Simulation summary

When the (100) surface plane of type-I clathrate Na4Si23 (terminated by Na3Si6 over 2 Si and, on the other side, terminated by 2 Si over 4 Si) is calculated with DFT (r2SCAN), the mean specific surface energy is 0.85 J m-2 and the mean surface stress (f_xx + f_yy)/2 (tension positive) is -0.2 N/m. When the (101) surface plane of Cu2MnAlSe4 (I-4, no. 82) (terminated by Se over Mn, Se and Al and, on the other side, terminated by Cu over Se) is calculated with DFT (r2SCAN), the mean specific surface energy is 0.52 J m-2 and the mean surface stress (f_xx + f_yy)/2 (tension positive) is 0.1 N/m. We ran DFT (r2SCAN) on the (101) surface plane of NdRhSi3 (I4mm, no. 107) (terminated by Nd over Si and, on the other side, terminated by Si over Si and Rh) and found that its mean specific surface energy is 1.42 J m-2 and its mean surface stress (f_xx + f_yy)/2 (tension positive) is 1.4 N/m. We ran DFT (r2SCAN) on the (100) surface plane of fluorite-type PtSn2 (terminated by 2 Sn over Pt and, on the other side, terminated by Pt over 2 Sn) and found that its mean specific surface energy is 0.92 J m-2 and its mean surface stress (f_xx + f_yy)/2 (tension positive) is -0.2 N/m. When the (100) surface plane of ScV2Al20 (Fd-3m, no. 227) (terminated by 4 Al over Al and, on the other side, terminated by 2 Al over ScAl4) is calculated with DFT (r2SCAN), the mean specific surface energy is 1.16 J m-2 and the mean surface stress (f_xx + f_yy)/2 (tension positive) is 2.8 N/m. We ran DFT (r2SCAN) on the (110) surface plane of zirconium dodecaboride (ZrB12) (Fm-3m, no. 225) (terminated by 5 B over 5 B and, on the other side, terminated by ZrB2 over 5 B) and found that its mean specific surface energy is 2.87 J m-2 and its mean surface stress (f_xx + f_yy)/2 (tension positive) is 1.6 N/m. When the (0001) surface plane of Ca2LaCu6 (P6/mmm, no. 191) (terminated by Ca2La over 6 Cu and, on the other side, terminated by 6 Cu over Ca2La) is calculated with DFT (r2SCAN), the mean specific surface energy is 1.05 J m-2 and the mean surface stress (f_xx + f_yy)/2 (tension positive) is 0.4 N/m. When the (210) surface of PdAsSe (P213) (ending in As over half a plane of Pd, Se, Se and Se and, on the other side, ending in Se over half a plane of Pd and As) is calculated with DFT (r2SCAN), the mean specific surface energy is 0.72 J m-2 and the mean surface stress (f_xx + f_yy)/2 (tension positive) is 1.3 N/m. When the (110) surface plane of Zr8N7 (C2/m, no. 12) (terminated by 2 Zr over 2 N, 2 Zr and 2 N and, on the other side, terminated by N over 2 Zr) is calculated with DFT (r2SCAN), the mean specific surface energy is 2.25 J m-2 and the mean surface stress (f_xx + f_yy)/2 (tension positive) is 1.2 N/m. When the (10-11) surface of Hf2Ta2Al3 (P6/mmm) (ending in 2 Al over Ta and, on the other side, ending in Ta over Hf) is calculated with DFT (r2SCAN), the mean specific surface energy is 2.44 J m-2 and the mean surface stress (f_xx + f_yy)/2 (tension positive) is 2.4 N/m. When the (11-20) surface plane of CrVMo2O6 (R3, no. 146) (terminated by O over O and O) is calculated with r2SCAN+U, the mean specific surface energy is 1.79 J m-2, the occupied surface-state level above the bulk VBM is 0.68 eV and the mean surface stress (f_xx + f_yy)/2 (tension positive) is 1.1 N/m. When the (01-11) surface plane of Sr3RhTi2O9 (P-3m1, no. 164) (terminated by RhTi2O6 over Sr3O3 and, on the other side, terminated by Sr3O3 over RhTi2O6) is calculated with DFT (r2SCAN), the mean specific surface energy is 1.27 J m-2 and the mean surface stress (f_xx + f_yy)/2 (tension positive) is 2.1 N/m. We ran DFT (r2SCAN) on the (011) surface plane of Nb3B4 (Immm, no. 71) (terminated by B over B and B and, on the other side, terminated by Nb over Nb and Nb) and found that its mean specific surface energy is 3.70 J m-2 and its mean surface stress (f_xx + f_yy)/2 (tension positive) is 2.5 N/m. When the (100) surface of CdZn3Se4 (Amm2) (ending in CdZnSe2 over Zn2Se2 and, on the other side, ending in Zn2Se2 over CdZnSe2) is calculated with r2SCAN+rVV10, the mean specific surface energy is 0.50 J m-2 and the mean surface stress (f_xx + f_yy)/2 (tension positive) is 0.4 N/m. When the (100) surface plane of tetragonal NbRu (terminated by Nb over Ru and, on the other side, terminated by Ru over Nb) is calculated with DFT (r2SCAN), the mean specific surface energy is 2.52 J m-2 and the mean surface stress (f_xx + f_yy)/2 (tension positive) is 1.2 N/m. When the (011) surface plane of LiB6C (Amm2, no. 38) (terminated by B over 2 B and Li and, on the other side, terminated by 2 C over Li) is calculated with DFT (r2SCAN), the mean specific surface energy is 3.17 J m-2 and the mean surface stress (f_xx + f_yy)/2 (tension positive) is -0.5 N/m. When the (110) surface plane of Gd2Cu2In (P4/mbm, no. 127) (terminated by a half-occupied layer of Gd over 2 In and, on the other side, terminated by a half-occupied layer of Gd over Cu) is calculated with DFT (r2SCAN), the mean specific surface energy is 1.32 J m-2 and the mean surface stress (f_xx + f_yy)/2 (tension positive) is 1.0 N/m. We ran DFT (r2SCAN) on the (01-1) surface plane of Gd5Y11O24 (P1, no. 1) (terminated by O over GdO, O and Y2O and, on the other side, terminated by Y3O3 over GdO3) and found that its mean specific surface energy is 1.30 J m-2, its occupied surface-state level above the bulk VBM is 0.33 eV, its energy of the lowest unoccupied surface state below the CBM is 0.64 eV and its mean surface stress (f_xx + f_yy)/2 (tension positive) is 0.3 N/m. When the (10-11) surface plane of TaNbInC (P-6m2, no. 187) (terminated by Nb over C and, on the other side, terminated by In over Ta and C) is calculated with DFT (r2SCAN), the mean specific surface energy is 1.99 J m-2 and the mean surface stress (f_xx + f_yy)/2 (tension positive) is 2.1 N/m. We ran DFT (r2SCAN) on the (001) surface plane of CaNi2Ge2 (I4/mmm, no. 139) (terminated by Ca over Ge and, on the other side, terminated by Ge over 2 Ni) and found that its mean specific surface energy is 1.19 J m-2 and its mean surface stress (f_xx + f_yy)/2 (tension positive) is 0.2 N/m. We ran DFT (r2SCAN) on the (001) surface plane of Sr2Ru3O10 (P-1, no. 2) (terminated by a half-occupied layer of O over O and Sr) and found that its mean specific surface energy is 0.66 J m-2 and its mean surface stress (f_xx + f_yy)/2 (tension positive) is -1.0 N/m. When the (100) surface plane of Sr3NF3 (Pm-3m, no. 221) (terminated by SrF2 over Sr2NF and, on the other side, terminated by Sr2NF over SrF2) is calculated with DFT (r2SCAN), the mean specific surface energy is 0.45 J m-2, the energy of the lowest unoccupied surface state below the CBM is 0.57 eV and the mean surface stress (f_xx + f_yy)/2 (tension positive) is 1.1 N/m. We ran DFT (r2SCAN) on the (101) surface plane of LuCr4Al8 (I4/mmm, no. 139) (terminated by a half-occupied layer of Al over Al and Cr2Al2 and, on the other side, terminated by a half-occupied layer of Al over LuCr2Al2) and found that its mean specific surface energy is 1.66 J m-2 and its mean surface stress (f_xx + f_yy)/2 (tension positive) is 0.1 N/m. When the (001) surface plane of NbRh (P4/mmm, no. 123) (terminated by Nb over Rh and, on the other side, terminated by Rh over Nb) is calculated with DFT (r2SCAN), the mean specific surface energy is 2.79 J m-2 and the mean surface stress (f_xx + f_yy)/2 (tension positive) is 2.4 N/m.